DFT results

| formula | symmetry | method | result |
|---|---|---|---|
| triclinic SnCsSe₃ | P1̄, no. 2 | r2SCAN+rVV10 shifted to the HSE06 gap | theoretical onset above band gap 0.36 eV; onset of direct absorption at 10 per μm 2.71 eV; direct absorption at 589 nm 0.00 per μm; efficiency of an ideal solar cell 0.5 μm thick by direct absorption 14.3 % |
| monoclinic AgKSe₂ | C2/c, no. 15 | r2SCAN+rVV10 shifted to the HSE06 gap | theoretical onset above band gap 0.17 eV; onset of direct absorption at 10 per μm 2.04 eV; efficiency of an ideal solar cell 0.5 μm thick by direct absorption 24.5 % |
| monoclinic CuLi₈N₃ | C2/m, no. 12 | r2SCAN shifted to the HSE06 gap | theoretical onset above band gap 0.70 eV; onset of direct absorption at 10 per μm 2.77 eV; direct absorption at 589 nm 1.0 per μm; efficiency of an ideal solar cell 0.5 μm thick by direct absorption 12.4 % |
| tetragonal ScBi₂O₄I | P4/mmm, no. 123 | r2SCAN shifted to the HSE06 gap | theoretical onset above band gap 0.61 eV; onset of direct absorption at 10 per μm 3.63 eV; direct absorption at 589 nm 0.00 per μm; efficiency of an ideal solar cell 0.5 μm thick by direct absorption 3.9 % |